{"formula": "monoclinic HfO2", "sg": "P21/c", "case": "defect pair of a magnesium dopant on a hafnium site and a tungsten dopant on a hafnium site, in its lowest form at each charge", "xc": "r²SCAN", "remark": "not checked against measurements", "transition level above valence band (0/-1) [eV]": 2.70, "pressure coefficient of the transition level's height above the valence band (0/-1) [meV/GPa]": 17, "pressure coefficient of the transition level's depth below the conduction band (0/-1) [meV/GPa]": -12}